Q: What does transition-state theory on HSE06-D3(BJ)//r2SCAN+rVV10 with a ωB97M-V cluster correction give for the reaction OH* + EtOH → OEt* + H2O (surface group's replacement) on α-cristobalite SiO2(101) with a single-silanol density of 4.9 nm⁻² (cell area 1.63 nm²) (remark: not checked against measurements)?
A: The base-10 logarithm of the forward reaction rate (s⁻¹ per vacant site) for the gaseous reactant at 1 Torr and 100 °C is -8.8, the base-10 logarithm of the forward reaction rate (s⁻¹ per vacant site) for the gaseous reactant at 1 Torr and 200 °C is -6.9, the base-10 logarithm of the forward reaction rate (s⁻¹ per vacant site) for the gaseous reactant at 1 Torr and 300 °C is -5.6, the base-10 logarithm of the forward reaction rate (s⁻¹ per vacant site) for the gaseous reactant at 1 Torr and 400 °C is -4.7, the common logarithm of the rate coefficient in s⁻¹ for reaction from the adsorbed state at T = 100 °C is -7.2 and the common logarithm of the rate coefficient in s⁻¹ for reaction from the adsorbed state at T = 200 °C is -3.1.

Q: What does r2SCAN + Landauer transport give for Ru solutes at the symmetric Σ3 (111)[1-10] tilt boundary in bcc W (replacing W, 5.75 solute atoms per nm²) (remark: this method missed its lab check on pure metals' clean boundaries; may not be converged)?
A: The solute-induced increase in specific grain boundary resistance is 0.9 fΩ m², the areal resistance is 2.37 fΩ m², the 1 − T̄ (T̄ = mean electron transmission probability) is 66.7 % and the G/A (Landauer) is 0.2815 ×10¹⁵ S/m².

Task: estimate the r2SCAN+rVV10 result for TiN(100) slab, initially bare, with I surface coverage of 2.8 atoms per square nanometre (0.71 nm² supercell).
Answer: back bonds broken per computational cell 0

Q: What does r2SCAN ΔSCF give for the Ta–Cl complex (Ta_Mo–Cl_S) in molybdenite (MoS2) [P63/mmc] (2H polytype, at the measured lattice, charge 0, atom: Mo with 5 S at 2.39 to 2.41 Å and 1 Cl at 2.47 Å, 2.5 Å from the defect) (remark: such values missed their lab check, which had only other elements)?
A: The ΔBE(Mo 3d) vs. defect-free bulk is 0.09 eV, the Mo 3d initial-state CLS vs. defect-free bulk is 0.12 eV and the core-hole screening component of the molybdenum 3d XPS chemical shift vs. the defect-free crystal is -0.03 eV.

Q: What does r2SCAN+rVV10 give for the previously adsorbate-free (10-10) face of GaN loaded with 6.1 HBr per square nanometer (0.99 nm² supercell)?
A: The mean net atomic charge (Bader) of added Br with 1 Ga neighbours is -0.54 e and the mean Br-Ga bond length for added Br bonded to 1 Ga is 2.314 Å.

Q: What does DFT-HSE06 give for an O vacancy with one H 3.2 Å away (charge 0; as H on metal; the missing O was bonded to 2 Ga and 1 Zn; the metals nearest to the vacant site are Ga at 1.6 Å, Zn at 1.7 Å, Zn at 2.6 Å, Ga at 3.1 Å and Ga at 3.2 Å) in amorphous Ga-Zn oxide (Ga:Zn = 1:1) (remark: not checked against measurements; a learned potential made the glass)?
A: The energy measured from the midpoint of the two neighbouring charge states' energies (never thermodynamically stable if positive) is 1.22 eV.

Q: What does rev-vdW-DF2 give for Si3H8* on Ni/Si-terminated NiSi(111) bearing 1.9 pre-adsorbed N,N′-dimethylacetamidinate (Me-amd) ligands per nm² (1.54 nm² cell, Me-amd: N,N'-dimethylacetamidinate) (remark: this method missed its lab check on clean surfaces; the layer rearranges into a higher form than its reference, and a lower one may exist; an adsorbed state may be short-lived; it may split as it lands; the search may have missed a lower arrangement of the layer)?
A: The chemisorption or physisorption energy (negative if bound) is -0.49 eV.

Task: estimate the r2SCAN + transition-state theory result for H_i defect in amorphous In-W oxide, cation ratio In:W = 5:1 (remark: a learned potential made the glass; the activation energy is too high, to judge by measurements on In-Ga-Zn oxides).
Answer: σ_Ea of the defect diffusion coefficient over samples, charge +1, 100 to 400 °C 0.22 eV

Q: What does HSE06 on r2SCAN geometries give for Zn on Si's site at the 90° Shockley partial in Si [Fd-3m] (Burgers vector 1/6⟨112⟩, line along ⟨110⟩, glide plane (111), core structure: glide set, with the double-period reconstruction, one defect per 15.4 Å of line) (remark: not checked against measurements)?
A: The most stable charge state at the dislocation core with the Fermi level at mid-gap is 0.00 e, the most stable charge state in the bulk with the Fermi level at mid-gap is -1 e, the Fermi level above the bulk VBM at which the defect at the core changes between charge states 0 and -1 is 0.62 eV, the Fermi level above the bulk VBM at which the defect at the core changes between charge states -1 and -2 is 0.81 eV, the ε(+1/0) − E_VBM in the bulk is 0.04 eV and the ε(0/-1) − E_VBM in the bulk is 0.23 eV.

Task: estimate the r2SCAN ΔSCF on r2SCAN+rVV10 geometries result for a surface Hf atom (bonded to 6 O, and to O of the adsorbate; 3.1 Å below the adsorbate-free surface's top heavy atom) beside reacted BuPO3H2 (split into C4H10O3P (on Hf) and H (on O)) on non-crystalline HfO2 carrying 6.7 OH per nm² of surface (at a coverage of 0.42/nm²) (remark: its lab check passed, but had no case like this; one small patch, and a learned potential made the glass; its calibration, in a metal, may not carry over; other products may be lower; less sure for a transition metal in a compound).
Answer: Hf 4f7/2 core ionization energy (relative to the vacuum level of the surface with no adsorbate, calibrated using one experimental peak) 21.03 eV

Task: estimate the LAK on r2SCAN geometries result for a Ga atom (bonded to 5 O; 3.96 Å from the defect) at an O vacancy (charge 0; the missing O was bonded to 1 In and 2 Ga; nearest metals Ga at 1.6 Å, Ga at 1.6 Å, In at 2.3 Å, Ga at 3.5 Å and Ga at 3.8 Å) in a-InGaZnO (In:Ga:Zn = 2:3:1) (remark: such values missed their lab check; a learned potential made the glass).
Answer: ⁷¹Ga quadrupolar coupling constant C_Q -36.1 MHz

Q: What does DFT-r2SCAN give for a Zn atom (bonded to 4 O; 3.76 Å from the defect) at an O vacancy holding one H (charge +1; as H on metal; the missing O was bonded to 3 In; nearest metals In at 2.1 Å, In at 2.2 Å, In at 2.2 Å, In at 3.0 Å and In at 3.5 Å) in amorphous In-Ga-Zn oxide (In:Ga:Zn = 4:1:1) (remark: such values missed their lab check; a learned potential made the glass)?
A: The C_Q(⁶⁷Zn) is 22.5 MHz and the electric field gradient asymmetry parameter is 0.79.

Task: estimate the r2SCAN + a Boltzmann size-effect model result for LiIr3 [Imm2] ((101) top surface, current along [11-1], single crystal with fully diffuse surfaces) (remark: not checked against measurements; its bulk resistivity comes from a calculation that missed its lab check).
Answer: resistivity of a 5 nm wide square wire at 295 K 42.4 μΩ-cm, resistivity of a 10 nm wide square wire at 295 K 31.2 μΩ-cm and resistivity of a 20 nm wide square wire at 295 K 25.7 μΩ-cm

Task: estimate the PBEsol on HSE06 geometries result for the W–Al complex (W_Hf–Al_Hf) in ordered Hf0.5Zr0.5O2 [Pc] (polar orthorhombic phase, Hf and Zr in alternate (001) planes, charge -1, spin 1, about C1 symmetry, nucleus: O with 1 W at 2.09 Å, 2 Zr at 2.14 to 2.29 Å and 1 Hf at 2.25 Å, 2.09 Å from the atom with the most spin) (remark: the sign means little, as η is near 1).
Answer: ¹⁷O C_Q 1.49 MHz

Q: What does rev-vdW-DF2 give for the reaction Hf(NH2)CpCl3* → Hf(HCl)Cp(NH)Cl2* on Hf/N-terminated HfN(100) (remark: this method missed its lab check; the path's real top is probably higher; probably too high; only an estimate, as no saddle converged)?
A: The forward activation barrier from the adsorbed reactant is 2.54 eV.

Q: What does DFT-PBEsol give for anatase TiO2 with 1 P for Ti and 1 N for O in 16 formula units (lowest arrangement found, stress-free, space group P1, the ideal anatase cell's axes a ≤ b) (remark: the same calculation in r2SCAN+rVV10 missed its lab check; the cell is polar, so this may be a frozen ferroelectric's response)?
A: The polar soft-mode frequency ω_SM along a is 257 cm-1, the soft TO mode frequency for E ∥ b is 225 cm-1, the soft-mode wavenumber along c is 317 cm-1, the ratio of the soft-mode dielectric strength to the ionic permittivity along a is 0.14, the fraction of the b-axis ionic permittivity due to the soft mode is 0.11 and the fraction of the c-axis ionic permittivity due to the soft mode is 0.21.

Task: estimate the DFT-r2SCAN result for AlP:Zn (F-43m, [Zn] = 1.5×10²¹ cm⁻³, 6.25% of the Al sublattice) (neutral dopant in a -43m configuration, repeated periodically, cell clamped at the dopant-free r2SCAN lattice) (remark: not checked against measurements).
Answer: average Zn nearest-neighbor distance 2.374 Å, distance of Zn from the ideal lattice position 0.00 Å and average first-nearest-neighbor (1NN) distance at the host site prior to substitution 2.372 Å

Task: estimate the ωB97M-V/SMD//B3LYP-D4 result for Si-Si bond cleavage in Si(SiH3)(OH)2-SiH3 (a cluster model of silicon) by HF in aqueous solution (4 additional explicit H₂O, etchant at 1 mol L⁻¹, associative reaction path) (remark: this method missed its lab check).
Answer: electronic energy ΔE of the prereaction complex referenced to the free reactants -43.5 kJ/mol, electronic energy of TS1 (Si–F bond formation) relative to the isolated reactants -12.7 kJ/mol, electronic energy of the adduct intermediate relative to the separated reactants -28.6 kJ/mol, electronic energy of the second transition state relative to the separated reactants, Si-Si breaks and 2 H transfers 3.9 kJ/mol and electronic energy of the post-reaction complex with respect to the separated reactants -171.4 kJ/mol

Q: What does PBEsol ΔSCF on r2SCAN geometries give for an O atom (bonded to 2 Hf at 2.01 to 2.18 Å and 1 Ta at 2.03 Å; 2.2 Å from the defect's centre; 2.1 Å into the amorphous HfO2 from the electrode's outer plane) at interstitial H (1.8 Å into the amorphous HfO2 from the electrode's outer plane) in a stack of TaN(001)/a-HfO2/TaN(001) MIM structure with 4.8 added oxygen atoms per nm² (remark: atoms' shifts narrowly missed their lab check; one small model of the interface; the stack has a lower, rebuilt form; the shift's zero is unsure by a few tenths of an eV)?
A: The O 1s BE shift (reference: mean peak position in defect-free amorphous HfO2, 3–5.5 Å from the metal) is -0.63 eV, the O 1s ΔBE, initial-state part (ref. mean line 3–5.5 Å from the metal in defect-free a-HfO2) is -0.33 eV and the final-state relaxation contribution to the O 1s BE shift relative to the average for atoms 3 to 5.5 Å from the metal in pristine amorphous HfO2 is -0.30 eV.

Task: estimate the RPBE//rev-vdW-DF2 result for the surface reaction Si3H8* → SiH3SiH2SiH2* + H* on silicon-terminated tetragonal WSi2(112) precovered with 4.0 N(CH3)2/nm² (supercell area of 1.24 nm²).
Answer: reverse barrier height, E_b,rev, from products at infinite separation on the surface 1.40 eV, transition-state energy relative to the gas-phase reactant 1.68 eV and difference in gas-referenced transition-state energy between the covered and clean surfaces (covered − clean) 0.98 eV

Q: What does r2SCAN+rVV10 on rev-vdW-DF2 geometries give for an ordered monolayer of the phosphonic acid C8H19O3P (R-PO(OH)2 → RPO3H* + ½ H2, R = octyl) on bare Cu(110) (3.72 molecules per nm², 1 per cell) (remark: this kind of calculation missed its lab check; such changes were mostly too negative; a thicker slab binds a little more weakly)?
A: The coating-induced work function change is -0.64 eV.

Q: What does G0W0@ωB97X-D3(BJ)//ωB97X-D3(BJ) give for gaseous AlF3 (name: aluminium trifluoride)?
A: The electron binding energy of occupied level 1, numbered downward from the highest with degenerate levels taken together is 15.4 eV.

Q: What does r2SCAN+rVV10 give for ZnEt2 adsorbed on fluorinated rutile GeO2(110), with 5.6 terminal F and 5.6 bridging F per nm² (adsorbed without dissociation, 0.93/nm²) (remark: the gap nearly closes, so it's sensitive to the cell and method)?
A: The total Bader charge summed over the adsorbate atoms, net of nuclear charge is 0.89 e, the change in vacuum level on adsorption is -2.41 eV and the absolute Hirshfeld spin moment of the adsorbate is 1.00 μ_B.

Task: estimate the r2SCAN molecular dynamics result for the recoil ejection of Al from the surface of AlN(10-10) with one F on each top Al and one H on each top N (single recoil event of 23.61 eV, Al knocked outward at 0° to the surface normal, starting 2.45 Å below the highest atom, 4 Al-N bonds to the substrate, 0.93 nm² supercell at 0 K).
Answer: potential energy change at 35.61 fs 12.33 eV, potential energy change at 43.07 fs 13.45 eV, potential energy change at 50.5 fs 13.87 eV, potential energy change at 59.88 fs 14.70 eV, potential energy change at 68.67 fs 14.84 eV and potential energy change at 79.17 fs 15.09 eV

Task: estimate the HSE06 ΔSCF result for an O atom (bonded to 3 Al at 1.83 to 1.93 Å; 4.7 Å from the defect's centre; 4.0 Å into the amorphous Al2O3 from the interface) at an O vacancy (charge +2; 0.4 Å into the amorphous Al2O3 from the interface) in a stack of amorphous Al2O3 on an amorphous In3GaZn2O8 substrate (remark: atoms' shifts narrowly missed their lab check; one small model of the interface; includes a wider rearrangement of the stack; not converged with the cell's size).
Answer: O 1s CLS vs. the same atom with the defect absent 1.48 eV

Task: estimate the r2SCAN+rVV10 result for the reaction Hf-N + H2 → Hf-H + H-N of one molecule with one Hf-N bond in glassy Hf2Si2O5N2 (at one Hf–N bond (2.05 Å) chosen for its low-lying transition state, where the attacked Hf has 4 O and 1 N neighbors and the leaving N has 1 Si and 2 Hf, at 99° and 122° to the bond) (remark: a learned potential made the glass).
Answer: ΔE_ZPE (free gas + empty glass → pre-reactive complex) 0.22 eV

Task: estimate the r2SCAN on HSE06 geometries result for a vacancy of P next to interstitial H in zinc-blende GaP [F-43m] (charge +1, spin 1/2, about Cs symmetry, nucleus: P with 4 Ga at 2.35 to 2.38 Å, 2.37 Å from the atom with the most spin, mean of 2 alike) (remark: this charge is never the stable one; the isotropic part lacks core polarization).
Answer: isotropic ³¹P hyperfine coupling constant 52.1 MHz and ³¹P anisotropic hyperfine coupling constant b (A∥ = a + 2b) 7.52 MHz

Task: estimate the r2SCAN+rVV10 result for the ligand transfer F* + Al(CH3)3 → CH3* + AlF(CH3)2, which hands CH3 to the added Zn atom (originally bonded to 5 F) on ZnF2(110) plus one ZnF2 unit (1.65 nm² supercell) (remark: a surface atom is also pulled from its site).
Answer: length of the newly formed C-Zn bond in the product 1.91 Å

Task: estimate the PW6B95-D3(BJ)//ωB97X-D3(BJ) result for the reactant complex of the gas-phase ligand exchange Ta((CH3)3CN)(N(CH3)2)3 + Al(CH3)3 → Ta((CH3)3CN)(N(CH3)2)2(CH3) + Al(N(CH3)2)(CH3)2 (singlet spin state) (remark: not checked against measurements).
Answer: H_rel (298 K, separated reactants as zero) -100.4 kJ/mol

Task: estimate the r2SCAN ΔSCF result for a Zn atom (neighbours O at 1.99, 2.00 and 2.02 Å; H at 1.67 Å; nearest metal Zn at 3.02 Å; 1.67 Å from the defect) at interstitial H (charge -1; as H on metal; nearest metals Zn at 1.7 Å, In at 2.0 Å, Zn at 2.5 Å, In at 3.1 Å and In at 3.3 Å) in amorphous ternary oxide containing indium and zinc in a mole ratio of 2 to 1 (remark: not checked against measurements; a learned potential made the glass; usually not the lowest form at this charge; includes a lasting rearrangement of the glass; without the cell's charged background, about 0.2 eV higher per unit of positive charge).
Answer: XPS chemical shift ΔE_b of the Zn 2p level relative to its mean in the defect-free film 0.02 eV

Task: estimate the r2SCAN+rVV10 result for pyridine adsorbed on bare anatase TiO2(001) (adsorbed without dissociation, 0.78/nm²) (remark: the real surface's reconstruction is left out; the surface is metastable, as it has a lower form; a bond of the surface opens).
Answer: shortest bond from adsorbate N to surface Ti 2.15 Å

Q: What does r2SCAN on r2SCAN+rVV10 geometries give for intact adsorbed PH3 on hydroxylated monoclinic ZrO2(-111), with 4.5 bridging OH per nm² (coverage 0.75 per nm²)?
A: The ΔE_vac (adsorbate-covered minus adsorbate-free surface) is -0.28 eV.